Calculated properties

tetragonal FePd3 (P4/mmm, No. 123), (101) facet by r²SCAN => vacuum work function 4.55 eV
rhombohedral La4Ru12Rh3SbAs48 (R-3, No. 148) by r²SCAN => V/N 18.7 A^3/atom
cubic LaCu3Ti4O12 (Im-3, No. 204) by r2SCAN+U => bulk modulus B 222 GPa
orthorhombic RbCdBr3 (rubidium cadmium bromide) (Pnma, No. 62), (120) facet by r²SCAN => surface energy σ 0.18 J/m^2
SmRhO3 (P21/m) by r2SCAN+rVV10 => ΔHf -2.44 eV/atom
trigonal NaTaTe2 (P31m, No. 157) by r2SCAN+rVV10 => bulk modulus B 50 GPa
monoclinic MgScZrN3 (C2/m, No. 12) by r²SCAN => bulk modulus B 199 GPa
orthorhombic Zn2OS (Pna21, No. 33) by the study of doping limits (r2SCAN, against HSE06's band edges) => VBM-referenced Fermi energy at the hole-doping limit 0.52 eV, upper limit of the Fermi level under n-type doping, measured down from the CBM -0.75 eV
orthorhombic MoO3 (molybdenum(VI) oxide) (P212121, No. 19) by r²SCAN => G-modulus 35 GPa, elastic modulus (E) 83 GPa
tetragonal PbHf24Si7O64 (P-42m, No. 111) by HSE06 => calculated energy band gap 3.64 eV
NbV5C3 (C2/m), (10-1) surface by the study of adsorption in HSE06 (starting from r2SCAN's structures) => energy of hydrogen adsorption with the Heyd–Scuseria–Ernzerhof (HSE06) functional -1.32 eV
trigonal NdHfSbO6 (P312, No. 149) by HSE06 => ρ 7.12 g/cm3, energy relative to competing phases 39 meV per atom
tetragonal LaRh2P2 (I4/mmm, No. 139) by r²SCAN => ρ 8.10 g/cm3, energy relative to competing phases 76 meV per atom, energy of cohesion 5.48 eV/atom, DOS at EF 0.61 per eV per atom
neodymium aluminate perovskite (R-3c, No. 167) by HSE06 (remark: 4f levels left out) => calculated energy band gap 5.74 eV
hexagonal K2BaNi2TeO9 (P63/mmc, No. 194) by r2SCAN+U => ρ 4.71 g/cm3, energy relative to competing phases 75 meV per atom
Ba3SiO (Pnma), (100) surface by r²SCAN => E_vac − E_VBM 1.68 eV
YIrH6 (R-3m) by r²SCAN => ρ 7.13 g/cm3, energy relative to competing phases -43 meV per atom, energy of cohesion 3.68 eV/atom
orthorhombic BaAcSiO3N (Pnma, No. 62), (001) facet by RPBE => H adsorption energy (RPBE) 0.55 eV
beta-PbO2 (P42/mnm), (210) surface by r2SCAN+rVV10 => surface energy σ 1.22 J/m^2
TiSi2-type RuAl2 by r²SCAN => net spin moment 0.00 μB/atom
tetragonal Y4V3SiO16 (P-4m2, No. 115) by r2SCAN+U (remark: the magnetic order is undecided) => net spin moment 0.04 μB/atom
tetragonal LuPa3N4 (P4/nmm, No. 129), (001) facet by GGA-PBEsol => surface energy σ 1.62 J/m^2
orthorhombic Cr2B9P13 (Amm2, No. 38), (010) facet by r²SCAN => surface energy σ 0.63 J/m^2
monoclinic Ba7SrPb6Ti2O24 (Cm, No. 8) by HSE06 => V/N 14.8 A^3/atom
monoclinic Ca4V2O9 (P21/m, No. 11) by r2SCAN+U => V/N 16.5 A^3/atom
hexagonal PrSiC6 (P6/mmm, No. 191) by r2SCAN+rVV10 => ΔHf -0.19 eV/atom
wurtzstannite copper zinc tin sulfide by HSE06 => calculated energy band gap 1.34 eV
monoclinic Zr5TiMo12O47Se (Cm, No. 8) by HSE06 => calculated energy band gap 2.59 eV
orthorhombic Y3Pd3Ga8 (Immm, No. 71), (001) facet by r²SCAN (remark: on (001), nearest to Ga) => energy of dissociatively adsorbed H2 with adjacent fragments, using the r²SCAN functional -0.63 eV
hexagonal NaY7C4 (P-6m2, No. 187) by r²SCAN (remark: the magnetic order is undecided) => largest atom-resolved magnetic moment 0.12 Bohr magnetons, magnetization 0.01 T, spin polarization ratio at the Fermi energy (absolute value) 56 %
Sn4TeS3 (R3), (10-11) surface by r2SCAN+rVV10 => surface energy σ 0.27 J/m^2
tetragonal Ca7Ta16TeO48 (I4/mmm, No. 139), (110) facet by r²SCAN => surface energy σ 0.98 J/m^2